Task: estimate the PBE0-D3(BJ) on r²SCAN+rVV10 geometries result for the reaction Se-Se + HCl → Se-Cl + H-Se of one molecule with one Se-Se bond in As₂Se₃ in the amorphous state (at one 2.35 Å bond picked for a low transition state and for a low product, with the attacked Se bonded to 1 Se and 1 As, and the leaving Se to 1 Se and 1 As at an angle of 92° to the bond) (remark: not checked against measurements; a learned potential made the glass).
Answer: relative energy ΔE of the reactant complex (free gas + empty glass = 0) 0.03 eV

Task: estimate the r2SCAN result for an O atom (bonded to 3 In; 3.09 Å from the defect) at interstitial H (charge -1; as H on metal; nearest metals In at 1.9 Å, In at 1.9 Å, In at 2.3 Å, In at 3.0 Å and Zn at 3.6 Å) in amorphous In-Zn-O with In:Zn = 5:1 (remark: not checked against measurements; a learned potential made the glass; usually not the lowest form at this charge; without the cell's charged background, about 0.2 eV higher per unit of positive charge; with the core hole its sign may differ).
Answer: O 1s binding energy shift in the initial-state approximation, relative to the O mean in the pristine film -0.37 eV and initial-state O 1s core-level binding energy shift relative to the same atom in the defect-free structure 0.14 eV